Relaxed structures from a DFT study of Ge on Ta's site at the 1/2⟨111⟩ 71° mixed dislocation in Ta (Im-3m)

They can include metastable forms and reference structures, such as a clean host or a free molecule. Learned potentials proposed many of the starting structures, and made any amorphous part.

The defect in the dipole's cell (GeTa413), relaxed in PBEsol with the first 222 atoms held:
414
Lattice="30.8487 0 -0.4737 1.2608 27.9065 0.4453 0 0 8.5265" pbc="T T T"
Ta 18.21 3.347 -0.18
Ta 26.488 3.178 -0.105
Ta 22.396 5.496 -0.124
Ta 30.56 5.538 -0.113
Ta 26.447 7.771 -0.126
Ta 18.468 7.927 -0.065
Ta 30.692 1.021 -0.037
Ta 14.782 10.532 0.032
Ta 7.152 10.682 0.148
Ta 10.999 13.112 0.087
Ta 7.092 15.407 0.147
Ta 3.541 8.005 0.234
Ta 10.897 8.396 0.165
Ta 4.018 3.467 0.433
Ta 8.194 5.916 0.442
Ta 8.321 1.388 0.553
Ta 16.731 1.161 0.71
Ta 12.544 3.618 0.685
Ta 20.988 3.244 0.791
Ta 25.112 5.465 0.83
Ta 16.938 5.655 0.817
Ta 29.119 7.811 0.797
Ta 29.246 3.231 0.864
Ta 21.11 7.844 0.857
Ta 17.312 10.373 0.935
Ta 13.34 8.198 1.018
Ta 13.573 13.009 0.996
Ta 13.613 17.757 0.997
Ta 9.647 20.142 1.04
Ta 5.534 22.376 1.026
Ta 13.698 22.417 1.038
Ta 9.606 24.735 1.019
Ta 5.402 26.893 0.951
Ta 6.077 8.172 1.098
Ta 9.707 10.812 1.052
Ta 5.829 12.969 1.112
Ta 9.69 15.467 1.05
Ta 5.74 17.719 1.105
Ta 13.751 26.983 1.077
Ta 2.086 10.318 1.183
Ta 2.459 5.63 1.303
Ta 2.677 1.157 1.415
Ta 6.875 3.611 1.431
Ta 11.108 1.388 1.567
Ta 15.388 3.482 1.689
Ta 11.217 5.923 1.664
Ta 23.741 3.183 1.763
Ta 27.831 5.48 1.782
Ta 19.676 5.563 1.765
Ta 23.771 7.785 1.788
Ta 15.867 8.04 1.885
Ta 8.526 8.387 1.937
Ta 8.203 26.988 1.936
Ta 12.26 10.707 1.957
Ta 8.401 13.1 2.016
Ta 12.291 15.434 1.957
Ta 8.356 17.796 2.011
Ta 12.322 20.127 1.968
Ta 8.263 22.433 1.974
Ta 12.353 24.729 1.994
Ta 4.626 10.489 2.079
Ta 16.543 26.885 2.065
Ta 0.925 7.888 2.187
Ta 1.184 3.33 2.306
Ta 5.258 5.752 2.266
Ta 5.515 1.293 2.397
Ta 9.711 3.66 2.478
Ta 13.907 1.295 2.568
Ta 26.488 3.178 2.737
Ta 18.21 3.347 2.662
Ta 22.396 5.496 2.718
Ta 30.56 5.538 2.73
Ta 14.147 5.773 2.69
Ta 26.447 7.771 2.716
Ta 30.692 1.021 2.806
Ta 18.468 7.927 2.778
Ta 14.782 10.532 2.874
Ta 10.998 13.112 2.929
Ta 10.988 17.809 2.925
Ta 10.982 22.448 2.926
Ta 6.848 24.683 2.892
Ta 10.978 27.022 2.926
Ta 10.897 8.396 3.007
Ta 7.152 10.682 2.99
Ta 7.092 15.407 2.989
Ta 6.974 20.103 2.959
Ta 3.541 8.005 3.076
Ta 4.018 3.467 3.275
Ta 8.194 5.916 3.284
Ta 8.321 1.388 3.396
Ta 12.544 3.618 3.527
Ta 16.731 1.161 3.552
Ta 20.988 3.244 3.633
Ta 29.119 7.81 3.639
Ta 29.246 3.231 3.706
Ta 25.112 5.465 3.672
Ta 16.938 5.655 3.659
Ta 21.11 7.844 3.699
Ta 17.312 10.373 3.777
Ta 13.573 13.009 3.838
Ta 13.613 17.757 3.839
Ta 5.402 26.893 3.793
Ta 6.078 8.172 3.94
Ta 13.341 8.199 3.86
Ta 9.707 10.812 3.894
Ta 9.69 15.466 3.893
Ta 5.74 17.719 3.947
Ta 9.647 20.142 3.882
Ta 5.534 22.376 3.869
Ta 13.698 22.417 3.88
Ta 9.606 24.735 3.861
Ta 13.751 26.983 3.919
Ta 2.086 10.318 4.026
Ta 5.829 12.969 3.954
Ta 2.459 5.63 4.145
Ta 2.677 1.157 4.257
Ta 6.875 3.611 4.273
Ta 11.108 1.388 4.409
Ta 15.388 3.482 4.531
Ta 11.216 5.923 4.506
Ta 23.74 3.183 4.605
Ta 27.831 5.48 4.624
Ta 19.676 5.563 4.607
Ta 23.771 7.785 4.63
Ta 15.867 8.04 4.727
Ta 8.527 8.387 4.779
Ta 12.26 10.707 4.799
Ta 12.291 15.434 4.799
Ta 12.322 20.127 4.81
Ta 8.263 22.433 4.816
Ta 12.353 24.729 4.836
Ta 8.203 26.988 4.778
Ta 4.626 10.489 4.921
Ta 8.401 13.1 4.858
Ta 8.356 17.796 4.853
Ta 16.543 26.885 4.907
Ta 0.925 7.888 5.029
Ta 1.184 3.33 5.148
Ta 5.258 5.752 5.108
Ta 5.515 1.293 5.239
Ta 9.711 3.66 5.32
Ta 13.907 1.295 5.41
Ta 18.21 3.347 5.504
Ta 14.147 5.773 5.532
Ta 30.692 1.021 5.648
Ta 26.488 3.178 5.58
Ta 22.396 5.496 5.561
Ta 30.56 5.538 5.572
Ta 26.447 7.771 5.558
Ta 18.468 7.927 5.62
Ta 14.782 10.532 5.716
Ta 6.848 24.683 5.734
Ta 10.897 8.396 5.849
Ta 7.152 10.682 5.833
Ta 10.999 13.113 5.771
Ta 7.092 15.407 5.831
Ta 10.988 17.809 5.767
Ta 6.974 20.103 5.801
Ta 10.982 22.448 5.768
Ta 10.978 27.022 5.768
Ta 3.541 8.005 5.918
Ta 4.018 3.467 6.117
Ta 8.194 5.916 6.127
Ta 8.321 1.388 6.238
Ta 16.731 1.161 6.394
Ta 12.544 3.618 6.369
Ta 20.988 3.244 6.476
Ta 29.246 3.231 6.548
Ta 25.112 5.465 6.514
Ta 16.938 5.655 6.501
Ta 21.11 7.843 6.541
Ta 29.119 7.811 6.482
Ta 17.312 10.373 6.619
Ta 5.402 26.893 6.635
Ta 13.341 8.198 6.702
Ta 9.707 10.812 6.736
Ta 13.573 13.009 6.68
Ta 9.69 15.467 6.735
Ta 13.613 17.757 6.681
Ta 9.647 20.142 6.724
Ta 5.534 22.376 6.711
Ta 13.698 22.417 6.722
Ta 9.606 24.735 6.703
Ta 6.077 8.172 6.782
Ta 5.829 12.969 6.796
Ta 5.74 17.719 6.789
Ta 13.751 26.983 6.761
Ta 2.086 10.318 6.868
Ta 2.459 5.63 6.987
Ta 2.677 1.157 7.099
Ta 6.875 3.611 7.115
Ta 11.108 1.388 7.251
Ta 11.217 5.923 7.347
Ta 23.741 3.183 7.447
Ta 15.388 3.482 7.373
Ta 19.676 5.563 7.45
Ta 27.831 5.48 7.467
Ta 23.771 7.785 7.473
Ta 15.867 8.04 7.57
Ta 8.527 8.387 7.621
Ta 12.26 10.707 7.641
Ta 12.291 15.434 7.642
Ta 8.203 26.988 7.62
Ta 8.401 13.1 7.7
Ta 8.356 17.796 7.695
Ta 12.322 20.127 7.653
Ta 8.263 22.433 7.659
Ta 12.353 24.729 7.678
Ta 16.543 26.885 7.75
Ta 4.626 10.49 7.763
Ta 0.925 7.888 7.871
Ta 1.184 3.33 7.99
Ta 5.258 5.752 7.95
Ta 5.515 1.293 8.081
Ta 9.712 3.66 8.162
Ta 13.907 1.295 8.252
Ta 14.147 5.772 8.374
Ta 10.988 17.809 8.61
Ta 6.974 20.103 8.643
Ta 10.982 22.448 8.611
Ta 6.848 24.683 8.577
Ta 10.978 27.022 8.611
Ta 22.344 0.922 -0.162
Ta 30.353 10.198 -0.191
Ta 30.253 14.962 -0.192
Ta 22.481 10.155 -0.082
Ta 26.403 12.449 -0.133
Ta 22.525 14.91 -0.082
Ta 18.66 12.713 -0.027
Ta 14.874 15.332 0.027
Ta 19.146 22.256 0.092
Ta 3.277 12.804 0.21
Ta 23.578 24.255 0.227
Ta 19.371 26.746 0.202
Ta 27.767 26.518 0.371
Ta 28.029 22.04 0.505
Ge 25.135 19.432 0.729
Ta 25.114 0.885 0.832
Ta 25.106 10.106 0.832
Ta 29.002 12.516 0.774
Ta 25.098 14.796 0.832
Ta 28.909 17.268 0.782
Ta 21.219 12.582 0.882
Ta 17.434 15.199 0.938
Ta 21.312 17.389 0.876
Ta 17.617 19.986 0.979
Ta 1.244 24.455 0.96
Ta 1.695 19.913 1.143
Ta 21.949 22.123 1.054
Ta 17.89 24.564 1.092
Ta 1.954 15.122 1.181
Ta 22.2 26.599 1.183
Ta 26.388 24.221 1.301
Ta 30.582 26.625 1.365
Ta 30.876 22.166 1.502
Ta 19.555 1.023 1.69
Ta 27.737 10.119 1.746
Ta 27.689 14.825 1.743
Ta 31.446 17.438 1.676
Ta 27.887 0.923 1.824
Ta 19.88 10.25 1.843
Ta 23.804 12.479 1.798
Ta 19.975 15.051 1.847
Ta 23.83 17.201 1.799
Ta 27.481 19.584 1.812
Ta 16.12 12.863 1.906
Ta 16.213 17.661 1.911
Ta 20.228 19.872 1.864
Ta 4.067 24.587 1.926
Ta 4.318 20.022 2.04
Ta 16.416 22.352 1.991
Ta 4.511 15.281 2.083
Ta 24.92 21.931 2.09
Ta 20.719 24.419 2.071
Ta 0.728 12.644 2.151
Ta 24.986 26.51 2.191
Ta 29.234 24.305 2.336
Ta 22.344 0.924 2.679
Ta 30.352 10.2 2.652
Ta 26.405 12.449 2.709
Ta 30.254 14.959 2.651
Ta 26.396 17.101 2.713
Ta 22.773 19.708 2.683
Ta 29.988 19.76 2.65
Ta 22.481 10.154 2.759
Ta 18.66 12.713 2.814
Ta 22.514 14.883 2.765
Ta 18.784 17.538 2.817
Ta 2.573 26.761 2.818
Ta 14.874 15.332 2.869
Ta 14.984 20.069 2.898
Ta 2.796 22.283 2.928
Ta 19.153 22.254 2.936
Ta 3.147 17.599 3.047
Ta 15.106 24.669 2.965
Ta 19.371 26.747 3.044
Ta 3.278 12.803 3.052
Ta 23.564 24.272 3.074
Ta 27.765 26.52 3.21
Ta 27.922 21.992 3.337
Ta 25.212 19.507 3.542
Ta 29.003 12.513 3.614
Ta 28.925 17.261 3.617
Ta 25.115 0.886 3.675
Ta 25.107 10.104 3.675
Ta 21.218 12.579 3.728
Ta 25.09 14.804 3.674
Ta 21.324 17.382 3.715
Ta 17.433 15.198 3.781
Ta 17.623 19.986 3.814
Ta 1.243 24.455 3.802
Ta 21.956 22.119 3.896
Ta 17.89 24.564 3.935
Ta 1.955 15.123 4.023
Ta 1.687 19.911 3.983
Ta 22.195 26.607 4.026
Ta 26.379 24.236 4.129
Ta 30.576 26.619 4.205
Ta 30.852 22.17 4.341
Ta 19.553 1.024 4.532
Ta 31.448 17.433 4.521
Ta 27.738 10.119 4.588
Ta 23.804 12.476 4.64
Ta 27.691 14.82 4.592
Ta 23.84 17.199 4.639
Ta 27.888 0.922 4.667
Ta 19.879 10.248 4.685
Ta 16.119 12.861 4.748
Ta 19.975 15.054 4.688
Ta 27.528 19.539 4.699
Ta 20.217 19.867 4.705
Ta 16.212 17.662 4.752
Ta 16.417 22.352 4.831
Ta 4.066 24.586 4.769
Ta 4.51 15.28 4.925
Ta 4.314 20.022 4.882
Ta 24.905 21.969 4.947
Ta 20.718 24.418 4.912
Ta 0.728 12.644 4.992
Ta 24.984 26.511 5.034
Ta 29.226 24.299 5.175
Ta 22.343 0.924 5.522
Ta 30.354 10.197 5.494
Ta 30.255 14.962 5.494
Ta 26.368 17.115 5.55
Ta 22.753 19.699 5.537
Ta 29.994 19.759 5.499
Ta 22.48 10.154 5.602
Ta 26.403 12.45 5.553
Ta 22.517 14.895 5.598
Ta 18.66 12.713 5.658
Ta 14.874 15.331 5.711
Ta 18.78 17.533 5.656
Ta 14.982 20.069 5.74
Ta 2.572 26.759 5.658
Ta 2.794 22.282 5.771
Ta 19.158 22.256 5.777
Ta 15.107 24.669 5.807
Ta 3.279 12.803 5.894
Ta 3.149 17.598 5.89
Ta 23.562 24.274 5.917
Ta 19.371 26.746 5.887
Ta 27.768 26.52 6.053
Ta 27.949 21.999 6.194
Ta 25.114 0.886 6.518
Ta 25.107 10.104 6.516
Ta 29.002 12.514 6.454
Ta 25.099 14.811 6.521
Ta 28.906 17.264 6.469
Ta 25.141 19.507 6.462
Ta 21.218 12.578 6.57
Ta 17.434 15.2 6.622
Ta 21.312 17.383 6.567
Ta 1.241 24.452 6.642
Ta 17.621 19.984 6.657
Ta 21.958 22.119 6.741
Ta 1.693 19.909 6.834
Ta 17.886 24.565 6.776
Ta 1.955 15.121 6.865
Ta 22.198 26.604 6.871
Ta 26.385 24.233 6.974
Ta 30.584 26.626 7.048
Ta 30.863 22.164 7.183
Ta 19.555 1.021 7.374
Ta 27.738 10.119 7.431
Ta 27.697 14.804 7.427
Ta 31.442 17.439 7.363
Ta 27.888 0.923 7.509
Ta 19.88 10.251 7.527
Ta 23.802 12.479 7.483
Ta 19.976 15.05 7.531
Ta 23.822 17.204 7.484
Ta 20.197 19.868 7.548
Ta 16.119 12.862 7.59
Ta 16.211 17.662 7.595
Ta 27.47 19.572 7.557
Ta 4.067 24.587 7.61
Ta 4.316 20.022 7.723
Ta 16.415 22.352 7.675
Ta 0.728 12.644 7.836
Ta 4.511 15.281 7.767
Ta 24.932 21.938 7.807
Ta 20.717 24.417 7.75
Ta 24.987 26.507 7.878
Ta 29.242 24.312 8.014
Ta 29.97 19.76 8.335
Ta 26.374 17.113 8.394
Ta 22.736 19.718 8.389
Ta 18.777 17.534 8.502
Ta 2.574 26.76 8.501
Ta 14.98 20.069 8.581
Ta 2.798 22.285 8.611
Ta 15.107 24.669 8.649
Ta 3.146 17.598 8.731

The defect in the dipole's cell (GeTa413), relaxed in PBEsol with the first 219 atoms held:
414
Lattice="30.8487 0 -0.4737 1.2608 27.9065 0.4453 0 0 8.5265" pbc="T T T"
Ta 18.21 3.347 -0.18
Ta 30.353 10.195 -0.191
Ta 26.488 3.178 -0.105
Ta 22.396 5.496 -0.124
Ta 30.56 5.538 -0.113
Ta 26.447 7.771 -0.126
Ta 18.468 7.927 -0.065
Ta 30.692 1.021 -0.037
Ta 14.782 10.532 0.032
Ta 7.152 10.682 0.148
Ta 10.999 13.112 0.087
Ta 7.092 15.407 0.147
Ta 3.541 8.005 0.234
Ta 10.897 8.396 0.165
Ta 3.28 12.8 0.208
Ta 4.018 3.467 0.433
Ta 8.194 5.916 0.442
Ta 8.321 1.388 0.553
Ta 12.544 3.618 0.685
Ta 20.988 3.244 0.791
Ta 25.112 5.465 0.83
Ta 16.938 5.655 0.817
Ta 29.119 7.811 0.797
Ta 29.246 3.231 0.864
Ta 21.11 7.844 0.857
Ta 13.34 8.198 1.018
Ta 9.647 20.142 1.04
Ta 5.534 22.376 1.026
Ta 9.606 24.735 1.019
Ta 5.402 26.893 0.951
Ta 6.077 8.172 1.098
Ta 9.707 10.812 1.052
Ta 5.829 12.969 1.112
Ta 9.69 15.467 1.05
Ta 5.74 17.719 1.105
Ta 13.751 26.983 1.077
Ta 2.086 10.318 1.183
Ta 2.459 5.63 1.303
Ta 2.677 1.157 1.415
Ta 6.875 3.611 1.431
Ta 11.108 1.388 1.567
Ta 15.388 3.482 1.689
Ta 11.217 5.923 1.664
Ta 23.741 3.183 1.763
Ta 27.831 5.48 1.782
Ta 19.676 5.563 1.765
Ta 23.771 7.785 1.788
Ta 15.867 8.04 1.885
Ta 8.526 8.387 1.937
Ta 4.061 24.584 1.924
Ta 8.203 26.988 1.936
Ta 12.26 10.707 1.957
Ta 8.401 13.1 2.016
Ta 8.356 17.796 2.011
Ta 4.319 20.026 2.043
Ta 8.263 22.433 1.974
Ta 12.353 24.729 1.994
Ta 4.626 10.489 2.079
Ta 4.515 15.278 2.082
Ta 0.925 7.888 2.187
Ta 1.184 3.33 2.306
Ta 5.258 5.752 2.266
Ta 5.515 1.293 2.397
Ta 9.711 3.66 2.478
Ta 13.907 1.295 2.568
Ta 26.488 3.178 2.737
Ta 18.21 3.347 2.662
Ta 22.396 5.496 2.718
Ta 30.56 5.538 2.73
Ta 14.147 5.773 2.69
Ta 26.447 7.771 2.716
Ta 30.353 10.195 2.651
Ta 30.692 1.021 2.806
Ta 18.468 7.927 2.778
Ta 2.568 26.757 2.815
Ta 14.782 10.532 2.874
Ta 10.998 13.112 2.929
Ta 10.988 17.809 2.925
Ta 10.982 22.448 2.926
Ta 6.848 24.683 2.892
Ta 10.978 27.022 2.926
Ta 10.897 8.396 3.007
Ta 7.152 10.682 2.99
Ta 7.092 15.407 2.989
Ta 3.157 17.596 3.046
Ta 6.974 20.103 2.959
Ta 3.541 8.005 3.076
Ta 3.28 12.8 3.051
Ta 4.018 3.467 3.275
Ta 8.194 5.916 3.284
Ta 8.321 1.388 3.396
Ta 12.544 3.618 3.527
Ta 20.988 3.244 3.633
Ta 29.119 7.81 3.639
Ta 29.246 3.231 3.706
Ta 25.112 5.465 3.672
Ta 16.938 5.655 3.659
Ta 21.11 7.844 3.699
Ta 5.402 26.893 3.793
Ta 6.078 8.172 3.94
Ta 13.341 8.199 3.86
Ta 9.707 10.812 3.894
Ta 9.69 15.466 3.893
Ta 5.74 17.719 3.947
Ta 9.647 20.142 3.882
Ta 5.534 22.376 3.869
Ta 9.606 24.735 3.861
Ta 13.751 26.983 3.919
Ta 2.086 10.318 4.026
Ta 5.829 12.969 3.954
Ta 2.459 5.63 4.145
Ta 2.677 1.157 4.257
Ta 6.875 3.611 4.273
Ta 11.108 1.388 4.409
Ta 15.388 3.482 4.531
Ta 11.216 5.923 4.506
Ta 23.74 3.183 4.605
Ta 27.831 5.48 4.624
Ta 19.676 5.563 4.607
Ta 23.771 7.785 4.63
Ta 15.867 8.04 4.727
Ta 8.527 8.387 4.779
Ta 12.26 10.707 4.799
Ta 8.263 22.433 4.816
Ta 4.061 24.584 4.767
Ta 12.353 24.729 4.836
Ta 8.203 26.988 4.778
Ta 4.626 10.489 4.921
Ta 8.401 13.1 4.858
Ta 4.515 15.278 4.924
Ta 8.356 17.796 4.853
Ta 4.319 20.026 4.885
Ta 0.925 7.888 5.029
Ta 1.184 3.33 5.148
Ta 5.258 5.752 5.108
Ta 5.515 1.293 5.239
Ta 9.711 3.66 5.32
Ta 13.907 1.295 5.41
Ta 18.21 3.347 5.504
Ta 14.147 5.773 5.532
Ta 30.353 10.195 5.493
Ta 30.692 1.021 5.648
Ta 26.488 3.178 5.58
Ta 22.396 5.496 5.561
Ta 30.56 5.538 5.572
Ta 26.447 7.771 5.558
Ta 18.468 7.927 5.62
Ta 14.782 10.532 5.716
Ta 6.848 24.683 5.734
Ta 2.568 26.757 5.657
Ta 10.897 8.396 5.849
Ta 7.152 10.682 5.833
Ta 10.999 13.113 5.771
Ta 7.092 15.407 5.831
Ta 10.988 17.809 5.767
Ta 6.974 20.103 5.801
Ta 10.982 22.448 5.768
Ta 10.978 27.022 5.768
Ta 3.541 8.005 5.918
Ta 3.28 12.8 5.893
Ta 3.157 17.596 5.889
Ta 4.018 3.467 6.117
Ta 8.194 5.916 6.127
Ta 8.321 1.388 6.238
Ta 12.544 3.618 6.369
Ta 20.988 3.244 6.476
Ta 29.246 3.231 6.548
Ta 25.112 5.465 6.514
Ta 16.938 5.655 6.501
Ta 21.11 7.843 6.541
Ta 29.119 7.811 6.482
Ta 5.402 26.893 6.635
Ta 13.341 8.198 6.702
Ta 9.707 10.812 6.736
Ta 9.69 15.467 6.735
Ta 9.647 20.142 6.724
Ta 5.534 22.376 6.711
Ta 9.606 24.735 6.703
Ta 6.077 8.172 6.782
Ta 5.829 12.969 6.796
Ta 5.74 17.719 6.789
Ta 13.751 26.983 6.761
Ta 2.086 10.318 6.868
Ta 2.459 5.63 6.987
Ta 2.677 1.157 7.099
Ta 6.875 3.611 7.115
Ta 11.108 1.388 7.251
Ta 11.217 5.923 7.347
Ta 23.741 3.183 7.447
Ta 15.388 3.482 7.373
Ta 19.676 5.563 7.45
Ta 27.831 5.48 7.467
Ta 23.771 7.785 7.473
Ta 15.867 8.04 7.57
Ta 8.527 8.387 7.621
Ta 12.26 10.707 7.641
Ta 4.061 24.584 7.609
Ta 8.203 26.988 7.62
Ta 8.401 13.1 7.7
Ta 8.356 17.796 7.695
Ta 4.319 20.026 7.727
Ta 8.263 22.433 7.659
Ta 12.353 24.729 7.678
Ta 4.626 10.49 7.763
Ta 4.515 15.278 7.767
Ta 0.925 7.888 7.871
Ta 1.184 3.33 7.99
Ta 5.258 5.752 7.95
Ta 5.515 1.293 8.081
Ta 9.712 3.66 8.162
Ta 13.907 1.295 8.252
Ta 14.147 5.772 8.374
Ta 2.568 26.757 8.5
Ta 10.988 17.809 8.61
Ta 6.974 20.103 8.643
Ta 10.982 22.448 8.611
Ta 6.848 24.683 8.577
Ta 10.978 27.022 8.611
Ta 3.157 17.596 8.731
Ta 22.339 0.921 -0.151
Ta 30.244 14.98 -0.196
Ta 22.487 10.147 -0.086
Ta 26.413 12.465 -0.135
Ta 22.514 14.853 -0.089
Ta 18.652 12.697 -0.032
Ta 19.226 22.216 0.088
Ta 19.405 26.712 0.203
Ta 23.608 24.258 0.304
Ta 27.791 26.55 0.383
Ta 28.067 22.056 0.538
Ta 16.744 1.146 0.706
Ta 25.11 0.896 0.841
Ta 25.113 10.105 0.832
Ta 29.005 12.532 0.771
Ta 25.104 14.802 0.823
Ta 28.881 17.296 0.768
Ta 24.921 19.556 0.843
Ta 17.31 10.366 0.935
Ta 21.219 12.553 0.881
Ta 17.407 15.18 0.931
Ta 21.261 17.316 0.867
Ta 17.603 19.983 0.941
Ta 13.567 13.008 0.995
Ta 13.602 17.762 0.991
Ta 13.705 22.429 1.036
Ta 1.263 24.457 0.965
Ta 1.682 19.903 1.136
Ta 22.157 21.991 1.074
Ta 17.948 24.533 1.095
Ta 1.95 15.13 1.18
Ta 22.203 26.578 1.205
Ta 26.449 24.274 1.34
Ta 30.601 26.638 1.37
Ta 30.884 22.163 1.508
Ta 19.556 1.014 1.695
Ta 27.742 10.128 1.745
Ta 27.682 14.857 1.745
Ta 31.428 17.454 1.675
Ta 27.89 0.934 1.828
Ta 19.879 10.238 1.843
Ta 23.811 12.465 1.796
Ta 19.945 14.999 1.845
Ta 23.82 17.114 1.8
Ta 27.415 19.622 1.785
Ta 20.158 19.826 1.795
Ta 16.108 12.854 1.902
Ta 16.19 17.661 1.898
Ta 12.284 15.434 1.954
Ta 12.322 20.134 1.963
Ta 16.436 22.355 1.982
Ta 20.787 24.361 2.082
Ta 16.572 26.872 2.066
Ta 0.725 12.651 2.152
Ta 24.986 26.525 2.221
Ta 25.099 22.002 2.284
Ta 29.285 24.336 2.36
Ta 30.245 14.981 2.645
Ta 22.649 19.574 2.561
Ta 29.931 19.773 2.62
Ta 22.34 0.924 2.692
Ta 26.415 12.462 2.706
Ta 26.351 17.177 2.711
Ta 22.487 10.146 2.757
Ta 18.651 12.694 2.813
Ta 22.505 14.856 2.756
Ta 18.744 17.506 2.795
Ta 14.859 15.33 2.865
Ta 14.975 20.084 2.886
Ta 19.215 22.226 2.934
Ta 2.799 22.272 2.929
Ta 15.13 24.668 2.964
Ta 19.4 26.72 3.045
Ta 23.595 24.275 3.133
Ta 27.785 26.545 3.223
Ta 28.032 22.052 3.38
Ta 16.742 1.149 3.548
Ta 29.006 12.532 3.613
Ta 28.89 17.288 3.612
Ta 25.11 0.895 3.685
Ta 25.115 10.104 3.674
Ta 21.22 12.551 3.723
Ta 25.103 14.805 3.675
Ta 21.262 17.302 3.708
Ta 25.006 19.533 3.708
Ta 17.309 10.365 3.777
Ta 13.566 13.007 3.837
Ta 17.408 15.185 3.772
Ta 13.601 17.762 3.832
Ta 17.599 19.981 3.788
Ta 1.262 24.455 3.807
Ta 22.105 22.034 3.92
Ta 13.704 22.429 3.876
Ta 17.942 24.537 3.936
Ta 1.95 15.129 4.023
Ta 1.676 19.904 3.977
Ta 22.199 26.582 4.046
Ta 26.44 24.269 4.178
Ta 30.598 26.634 4.211
Ta 30.879 22.163 4.35
Ta 19.554 1.014 4.539
Ta 31.433 17.451 4.519
Ta 27.743 10.126 4.587
Ta 23.81 12.466 4.64
Ta 27.684 14.86 4.589
Ta 23.79 17.153 4.626
Ta 27.446 19.606 4.639
Ta 20.171 19.823 4.646
Ta 27.891 0.933 4.669
Ta 19.879 10.239 4.685
Ta 16.109 12.855 4.745
Ta 19.946 15.004 4.68
Ta 16.188 17.658 4.737
Ta 12.284 15.433 4.796
Ta 12.319 20.134 4.806
Ta 16.437 22.358 4.824
Ta 20.776 24.37 4.922
Ta 16.569 26.874 4.909
Ta 0.726 12.65 4.994
Ta 25.085 22.008 5.136
Ta 24.986 26.521 5.063
Ta 29.283 24.331 5.202
Ta 22.34 0.922 5.534
Ta 26.413 12.464 5.546
Ta 30.244 14.98 5.489
Ta 22.618 19.593 5.464
Ta 29.948 19.769 5.473
Ta 22.487 10.146 5.599
Ta 22.513 14.87 5.602
Ta 26.33 17.176 5.559
Ta 18.737 17.511 5.647
Ta 18.651 12.692 5.656
Ta 14.859 15.331 5.707
Ta 14.972 20.083 5.725
Ta 19.208 22.225 5.779
Ta 2.798 22.272 5.77
Ta 15.127 24.668 5.807
Ta 19.4 26.719 5.889
Ta 23.591 24.27 5.975
Ta 27.791 26.549 6.066
Ta 28.047 22.045 6.221
Ta 16.745 1.146 6.391
Ta 25.111 0.895 6.526
Ta 25.115 10.105 6.516
Ta 29.005 12.532 6.456
Ta 25.108 14.79 6.511
Ta 28.88 17.295 6.455
Ta 17.309 10.366 6.62
Ta 21.217 12.555 6.567
Ta 17.41 15.181 6.615
Ta 21.254 17.319 6.553
Ta 24.96 19.553 6.573
Ta 17.572 19.983 6.627
Ta 1.264 24.455 6.648
Ta 13.567 13.007 6.679
Ta 13.601 17.763 6.676
Ta 13.702 22.429 6.72
Ta 1.681 19.903 6.819
Ta 22.103 22.011 6.771
Ta 17.943 24.534 6.776
Ta 1.951 15.129 6.865
Ta 22.203 26.576 6.891
Ta 26.455 24.272 7.02
Ta 30.602 26.636 7.053
Ta 30.884 22.165 7.191
Ta 19.556 1.01 7.381
Ta 27.742 10.127 7.429
Ta 27.681 14.861 7.43
Ta 31.427 17.452 7.361
Ta 27.891 0.933 7.511
Ta 19.88 10.239 7.527
Ta 23.808 12.465 7.48
Ta 19.955 15.023 7.527
Ta 23.787 17.144 7.473
Ta 27.412 19.613 7.483
Ta 20.141 19.829 7.481
Ta 16.11 12.854 7.588
Ta 12.284 15.434 7.638
Ta 16.185 17.658 7.582
Ta 12.316 20.134 7.646
Ta 16.431 22.358 7.666
Ta 0.724 12.652 7.836
Ta 20.799 24.348 7.763
Ta 16.571 26.871 7.751
Ta 24.988 26.52 7.908
Ta 25.205 22.035 7.982
Ta 29.291 24.337 8.045
Ge 22.584 19.541 8.236
Ta 29.942 19.774 8.311
Ta 26.323 17.18 8.398
Ta 14.859 15.33 8.549
Ta 18.735 17.514 8.482
Ta 14.971 20.084 8.575
Ta 2.801 22.272 8.613
Ta 15.13 24.667 8.649
